Within r2SCAN, Ni₈IrPt₂ intermetallic (space group #2) is found to have a calculated SOC-corrected band gap of 0.00 eV. Within r2SCAN, Ta2Pt9Ag (space group P4/mmm) is found to have a calculated SOC-corrected band gap of 0.00 eV. CrCo₃Ir₁₂ intermetallic (space group #123) was studied in r2SCAN, where its calculated SOC-corrected band gap equals 0.00 eV. Within r2SCAN, Mg₂Rh₅PtB₂ (magnesium rhodium platinum boride) (space group #127) is found to have a calculated SOC-corrected band gap of 0.00 eV. Within r2SCAN, C₂GeHf₃ (space group #194) is found to have a calculated SOC-corrected band gap of 0.00 eV. Within HSE06, BaSrSn intermetallic (space group #189) is found to have a calculated SOC-corrected band gap of 0.00 eV. Within r²SCAN+rVV10, K₄La₃AcSe₈ (potassium lanthanum actinium selenide) (space group #166) is found to have a calculated SOC-corrected band gap of 2.48 eV. Li₄Mn₃HfS₈ (lithium manganese hafnium sulfide) (space group #166) was studied in r2SCAN, where its calculated SOC-corrected band gap equals 0.00 eV. Within r²SCAN+rVV10, FrCl₈ (francium chloride) (space group #12) is found to have a calculated SOC-corrected band gap of 0.00 eV. Within r2SCAN, ScZrSb (scandium zirconium antimonide) (space group #139) is found to have a calculated SOC-corrected band gap of 0.00 eV. Within r2SCAN, BaCu₂Sn₂ intermetallic (space group #129) is found to have a calculated SOC-corrected band gap of 0.00 eV. GeSi₂Te₃Y₆ (space group #12) was studied in HSE06, where its calculated SOC-corrected band gap equals 0.00 eV. TmNi₄Au intermetallic (space group #216) was studied in r2SCAN (remark: 4f levels left out), where its calculated SOC-corrected band gap equals 0.00 eV. Within r2SCAN, HfCuSi (hafnium copper silicide) (space group #139) is found to have a calculated SOC-corrected band gap of 0.00 eV. Sc5IrAg4 (space group P4/mmm) was studied in r2SCAN, where its calculated SOC-corrected band gap equals 0.00 eV. Within r2SCAN, Am₂MoN₄ (americium molybdenum nitride) (space group #70) is found to have a calculated SOC-corrected band gap of 0.00 eV. ordered SnTe₀.₇₅Se₀.₂₅ (space group #13) was studied in HSE06, where its calculated SOC-corrected band gap equals 0.14 eV. Within r²SCAN+rVV10, As₂BiTeY₄ (space group #10) is found to have a calculated SOC-corrected band gap of 0.00 eV. HfTi5Zn4 (space group P4/mmm) was studied in r2SCAN, where its calculated SOC-corrected band gap equals 0.00 eV. MgHfAu₂ intermetallic (space group #225) was studied in r2SCAN, where its calculated SOC-corrected band gap equals 0.00 eV. Within r2SCAN, ZrReSi₂ (zirconium rhenium silicide) (space group #55) is found to have a calculated SOC-corrected band gap of 0.00 eV. Ba₂RuAuN (barium ruthenium gold nitride) (space group #123) was studied in HSE06, where its calculated SOC-corrected band gap equals 0.00 eV. Within HSE06, In₂Po₃ (space group #44) is found to have a calculated SOC-corrected band gap of 0.09 eV. Within r2SCAN, FeCoPt intermetallic (space group #44) is found to have a calculated SOC-corrected band gap of 0.00 eV.